Calculated properties

r2SCAN+rVV10 run on free-standing (111) slab of polar orthorhombic (Pca21) Hf0.5Zr0.5O2 with 5 cation layers, polar axis c, Hf and Zr in alternate planes, with 1 × (O replaced by 2 Cl) on each face per 45 Å² cell (remark: not checked against measurements; it may have no barrier to the lower form; only metastable) finished: effective coordination number in cation layer 1 (counted from the polarization's positive face) = 6.1, effective coordination number in cation layer 2 (counted from the polarization's positive face) = 6.5, effective coordination number in cation layer 3 (counted from the polarization's positive face) = 6.6, effective coordination number in cation layer 4 (counted from the polarization's positive face) = 6.4, effective coordination number in cation layer 5 (counted from the polarization's positive face) = 5.7
r2SCAN+rVV10 run on a free-standing (111) film of 5 cation layers cut from polar orthorhombic (Pca21) HfO2, polar axis c, with 1 × (Cl⁻ added on the positive face and H⁺ added on the negative face) per 45 Å² cell (remark: not checked against measurements) finished: effective coordination number in cation layer 1 (counted from the polarization's positive face) = 6.0, effective coordination number in cation layer 2 (counted from the polarization's positive face) = 6.8, effective coordination number in cation layer 3 (counted from the polarization's positive face) = 6.8, effective coordination number in cation layer 4 (counted from the polarization's positive face) = 6.8, effective coordination number in cation layer 5 (counted from the polarization's positive face) = 5.9
r2SCAN+rVV10 run on free-standing (001) slab of polar orthorhombic (Pca21) ZrO2 with 6 cation layers, polar axis c, with 1 × (O replaced by NH) on each face per 27 Å² cell, faces named by its polarization as cut (remark: not checked against measurements; the film left that phase as it relaxed, and what it became depends on the search) finished: effective coordination number in cation layer 1 (counted from the polarization's positive face) = 4.9, effective coordination number in cation layer 2 (counted from the polarization's positive face) = 6.3, effective coordination number in cation layer 3 (counted from the polarization's positive face) = 6.5, effective coordination number in cation layer 4 (counted from the polarization's positive face) = 6.5, effective coordination number in cation layer 5 (counted from the polarization's positive face) = 6.3, effective coordination number in cation layer 6 (counted from the polarization's positive face) = 4.9
r2SCAN+rVV10 run on a free-standing (11-20) film of 4 cation layers cut from α (corundum, R-3c) Ga2O3, indexed on a 5.0 × 5.0 × 13.4 Å cell, bare (remark: not checked against measurements; it may have no barrier to the lower form; only metastable) finished: effective coordination number in cation layer 1 (counted from the face with the higher vacuum level) = 4.4, effective coordination number in cation layer 2 (counted from the face with the higher vacuum level) = 5.6, effective coordination number in cation layer 3 (counted from the face with the higher vacuum level) = 5.3, effective coordination number in cation layer 4 (counted from the face with the higher vacuum level) = 4.3